First-principles data

orthorhombic MoSSe (space group Pnnm) by HSE06+D3 → volume 19 Å^3/atom